With PBEsol, we obtain for CrMoPd8 (P4/m) (remark: not the ground state) a formation enthalpy of -0.08 eV/atom. With HSE06, we obtain for Heusler FeCo2Sn a formation enthalpy of -0.23 eV/atom. Calculations on La2LuY3Bi6 (C2/m) with MACE-MPA-0 (machine-learned potential) yield a formation enthalpy of -0.93 eV/atom. Calculations on Rh5InAl4 (P4/mmm) with MACE-MPA-0 (machine-learned potential) yield a formation enthalpy of -0.96 eV/atom. With SevenNet-0 (machine-learned potential), we obtain for Ti2CO (P-3m1) a formation enthalpy of -1.69 eV/atom. Calculations on VWN (Imma) with PET-MAD-S 1.6 (machine-learned potential) yield a formation enthalpy of -0.59 eV/atom. With LDA, we obtain for AuInTe2 (P1) (remark: doubtful: it includes the strain energy of another functional's geometry) a formation enthalpy of -0.10 eV/atom. With r2SCAN+rVV10, we obtain for Cd2Si2BiAs3 (C2) a formation enthalpy of -0.05 eV/atom.